Simulation summary

* cubic yttrium oxide (Ia-3), Pd substituting for Y (Pd_{Y}), Wyckoff 8a site, 6-fold coordinated by O, mean neighbour distance 2.28 Å: hybrid DFT (HSE06) ZPL energy for electron capture by the 0 charge state 3.19 eV, reorganisation energy λ for electron capture by a centre of charge 0 1.50 eV, mean phonon energy ħω for electron capture at q = 0 61 meV, lower limit of the Huang-Rhys parameter for electron capture at q = 0 24.5, configuration-coordinate crossing-point barrier for electron capture by the 0 charge state 0.47 eV, emission peak energy for radiative electron capture in charge state 0 1.68 eV
* alpha-quartz silica (P3_221), Fe substituting for Si (Fe_{Si}): DD-RSH-CAM (remark: this method missed its lab check on levels) ZPL energy for electron capture by the 0 charge state 7.31 eV, reorganisation energy λ for electron capture by a centre of charge 0 1.68 eV, mean phonon energy ħω for electron capture at q = 0 88 meV, lower limit of the Huang-Rhys parameter for electron capture at q = 0 19.0, configuration-coordinate crossing-point barrier for electron capture by the 0 charge state 4.73 eV, emission peak energy for radiative electron capture in charge state 0 5.63 eV
* tetragonal perovskite lead titanate, Cu substituting for Pb (Cu_{Pb}): r²SCAN with HSE06 band edges (remark: this method missed its lab check on levels) no-phonon line energy for hole trapping by the defect in charge state -1 2.15 eV, relaxation energy E_rel (hole capture, initial charge -1) 1.02 eV, average phonon energy ⟨ħω⟩ for hole trapping at a defect of charge -1 58 meV, lower bound on the Huang–Rhys factor S for hole capture in charge state -1 17.7, classical NMP hole-capture barrier (initial charge state -1) 0.31 eV, emission bandwidth at 300 K for hole capture by a center of charge -1 0.64 eV
* zircon-type hafnium silicate, Ta substituting for Hf (Ta_{Hf}): hybrid DFT (HSE06) (remark: this method missed its lab check on levels) no-phonon line energy for hole trapping by the defect in charge state 0 4.78 eV, relaxation energy E_rel (hole capture, initial charge 0) 0.90 eV, average phonon energy ⟨ħω⟩ for hole trapping at a defect of charge 0 97 meV, lower bound on the Huang–Rhys factor S for hole capture in charge state 0 9.3, classical NMP hole-capture barrier (initial charge state 0) 4.16 eV, emission peak energy for radiative hole capture in charge state 0 3.88 eV